Simulation summary

In1 Pd1 Ti6 (Pm3̄, cubic), Pt substitutional on Pd, 1 in 4 by r²SCAN → density of electronic states g(E) within roughly 0.4 eV on either side of the Fermi level 1.171 states/eV per atom
Hf1 Mg1 Sc2 (P4/mmm, tetragonal) by GGA-PBEsol → bulk modulus K 62 GPa